[r²SCAN+rVV10] a-SiO2 slab with 4.1 surface OH per nm², reaction CCTBA → Co2(CO)5(C6H10)* + CO (CCTBA = dicobalt hexacarbonyl tert-butylacetylene) at a full inhibitor layer of (dimethylamino)trimethylsilane (bound by SiMe3(NMe2) + H* → SiC3H9* + C2H7N; 2.8 per nm²), 1.45 nm² surface unit cell (remark: not checked against measurements; from a constrained structure, not a true saddle; one patch of a glass that a learned potential made; the slab has a lower form): TS energy relative to separated reactants = 3.75 eV, activation energy from the adsorbed state = 4.38 eV, change in transition-state energy on inhibition, inhibited minus uninhibited, most favourable site on each surface = 3.05 eV